Calculated properties

CdZn5Te6 in P31m, No. 157 / HISS+SOC (remark: doubtful: it includes the strain energy of another functional's geometry) / energy of mixing from ZnTe and CdTe in the P63mc structure: 4.586 meV/atom
ZnCd2Te3 in Cmc21 / LAK (remark: doubtful: it includes the strain energy of another functional's geometry) / energy of mixing from ZnTe and CdTe in the P63mc structure: 3.588 meV/atom
Cd5ZnTe6 in P31m, No. 157 / AM05 / energy of mixing from ZnTe and CdTe in the P63mc structure: 2.057 meV/atom